{"compound": "NbMoO₄", "space_group": "I4̄m2", "system": "V_O⁰ center (next to 1 Mo and 2 Nb), 30 atoms/cell", "method": "r²SCAN", "average nearest-neighbor outward relaxation at the defect site [angstrom]": 0.013, "largest displacement magnitude among host-lattice atoms [angstrom]": 0.151}
{"compound": "Hf3Pt2Se10", "space_group": "C2/m", "system": "sheet, 1 layer", "method": "HSE06+D3", "electron affinity χ [eV]": 4.4}
{"compound": "Ti₄BN₂", "space_group": "Cmcm", "system": "As_N center, sublattice concentration 1/12", "method": "r²SCAN", "length of lattice vector a [angstrom]": 3.087, "lattice parameter b [angstrom]": 9.986, "lattice parameter c [angstrom]": 10.35, "⟨dNN⟩ (dopant site, 6-fold coordination) [angstrom]": 2.348, "relative change in volume per atom [%]": 3.819}
{"compound": "Ti₂ZnN MAX phase", "system": "Au_Ti center, sublattice concentration 1/16", "method": "HSE", "density of states N(E) averaged over approximately EF ± 0.4 eV [states/eV per atom]": 0.355}
{"compound": "ZrTa2NbN4", "space_group": "P-6m2", "system": "(11-20) surface, 6.0 Å film", "method": "GGA-PBEsol", "workfunction [eV]": 3.9}
{"compound": "Hf₃NbC₄", "space_group": "Cmmm", "system": "V_C⁰ center (next to 5 Hf and 1 Nb), 32 atoms per supercell, pure elements as reference", "method": "PET-OMAD-S (machine-learned potential)", "formation energy [eV]": 1.5}
{"compound": "Ca₂AuNi₃Ge₄", "space_group": "P4̄m2", "system": "Au_Ni⁰ center (5-fold site), 30 atoms per supercell, pure elements as reference", "method": "r²SCAN", "formation energy [eV]": 0.4}
{"compound": "Ti₈CN₃", "space_group": "P4̄m2", "method": "GGA-PBEsol", "density of states N(E) averaged over approximately EF ± 0.4 eV [states/eV per atom]": 0.528}
{"compound": "SnSi₅N₈", "space_group": "Pm", "system": "V_N⁰ center (site 4 of 8), 28 atoms/cell", "method": "GGA-PBEsol", "remark": "doubtful: the moment doesn't fit the electron count, so bands are partly filled on this k-mesh", "total spin magnetic moment of the cell [Bohr magnetons]": 0.501, "max. atomic spin moment ms [Bohr magnetons]": 0.107}
{"compound": "BaYb2NiO5", "space_group": "Immm", "system": "(100) surface, 5.5 Å film", "method": "SevenNet-l3i5 (machine-learned potential)", "surface energy [J/m2]": 1.1}
{"compound": "SrScCuTe3", "space_group": "P21/m", "method": "GGA-PBEsol", "remark": "without LO-TO splitting", "ω_max(Γ) [cm^-1]": 236}
{"compound": "Nb₂MoCu", "space_group": "P4/mmm", "system": "Nb_Cu⁰ center, 32 atoms per supercell, pure elements as reference", "method": "HSE", "remark": "doubtful: it includes the strain energy of another functional's geometry", "formation energy [eV]": 0.2}
{"compound": "TaMnGa₂", "space_group": "P4/mmm", "system": "Ga_Ta⁰ center, 32 atoms/cell", "method": "GGA-PBEsol", "density of states N(E) averaged over approximately EF ± 0.4 eV [states/eV per atom]": 0.510, "spin polarization near EF [%]": -9.77, "max. atomic spin moment ms [Bohr magnetons]": 2.789}
{"compound": "HfTiN₂", "space_group": "R3̄m", "system": "C_N center, sublattice concentration 1/14", "method": "GGA-PBEsol", "density of states N(E) averaged over approximately EF ± 0.4 eV [states/eV per atom]": 0.375}
{"compound": "WPt₃(100)", "space_group": "Pmmn", "system": "film thickness 9.1 Å", "method": "optB86b-vdW", "workfunction [eV]": 5.5}
{"compound": "VPt₄(101)", "space_group": "I4/m", "system": "film thickness 9.8 Å", "method": "vdW-DF-cx", "workfunction [eV]": 5.3}